bixbyite In$_2$O$_3$, molybdenum at the indium position, charge +2, spin 1/2, on the In site with 6 O at a mean 2.19 Å, about C2 symmetry, nucleus: In with 6 O at 2.17 to 2.22 Å, 5.12 Å from the atom with the most spin | r2SCAN on HSE06 geometries | e²Qq/h of ¹¹⁵In: -79.1 MHz | Voronoi spin population of the atom: 0.001 electrons